Calculated properties

rock-salt strontium oxide (Fm-3m, cubic), W substitutional on Sr (W_Sr), on 1 of 16 sublattice sites
functional: vdW-DF-cx
total magnetic moment per cell: 2 Bohr magnetons
largest local spin magnetic moment μ_spin: 1.758 Bohr magnetons

BiKSTe (R3m, rhombohedral), neutral Bi on the S site (Bi_S), cell size N_atoms = 28
functional: DFT (LDA)
total magnetic moment per cell: 0.921 Bohr magnetons
largest local spin magnetic moment μ_spin: 0.262 Bohr magnetons

CrPd14Te (P4/mmm), neutral Pd vacancy (site 3 of 5), 32-atom cell
functional: DFT (r2SCAN)
remark: doubtful
total magnetic moment per cell: 4.571 Bohr magnetons

tetragonal Na3SbS4 (P-421c), neutral Sb vacancy, 32-atom cell
functional: DFT (r2SCAN)
total magnetic moment per cell: 3 Bohr magnetons
largest local spin magnetic moment μ_spin: 0.535 Bohr magnetons

rock-salt SnSe (Fm-3m), Nb substituting for Sn, 12.5% Nb
functional: optB88-vdW
remark: doubtful: the moment doesn't fit the electron count, so bands are partly filled on this k-mesh
total magnetic moment per cell: 2.857 Bohr magnetons
largest local spin magnetic moment μ_spin: 2.049 Bohr magnetons

MgNi2O4 (I41/amd), Ca substituting for Mg, 1 in 4
functional: r²SCAN+rVV10
total magnetic moment per cell: 8 Bohr magnetons
largest local spin magnetic moment μ_spin: 0.896 Bohr magnetons

silver aluminum telluride (I-42d, tetragonal), Y substitutional on Ag (Y_Ag), on 1 of 10 sublattice sites
functional: SCAN+rVV10
remark: doubtful: the moment doesn't fit the electron count, so bands are partly filled on this k-mesh
total magnetic moment per cell: 1.75 Bohr magnetons
largest local spin magnetic moment μ_spin: 0.548 Bohr magnetons

Cr2MnSrO8 (P-3, trigonal), W substitutional on Cr (W_Cr), on 1 of 6 sublattice sites
functional: r²SCAN+rVV10
remark: not the ground state
total magnetic moment per cell: 15 Bohr magnetons
largest local spin magnetic moment μ_spin: 4.064 Bohr magnetons

calcium orthogermanate (Fddd, orthorhombic), In substitutional on Ge (In_Ge), on 1 of 4 sublattice sites
functional: DFT-PBEsol
total magnetic moment per cell: 1 Bohr magnetons
largest local spin magnetic moment μ_spin: 0.151 Bohr magnetons

UPS (P4/nmm), neutral P vacancy, 24-atom cell
functional: DFT (r2SCAN)
remark: doubtful
total magnetic moment per cell: 18.42 Bohr magnetons

zinc-blende ZnSe (F-43m), Mn substituting for Zn, 1 in 16
functional: OFR2
total magnetic moment per cell: 5 Bohr magnetons
largest local spin magnetic moment μ_spin: 4.290 Bohr magnetons

NiGa2O4 (Imma), N substituting for O (next to 3 Ga and 1 Ni), 1 in 16
functional: r²SCAN+rVV10
remark: not the ground state
total magnetic moment per cell: 7 Bohr magnetons
largest local spin magnetic moment μ_spin: 1.664 Bohr magnetons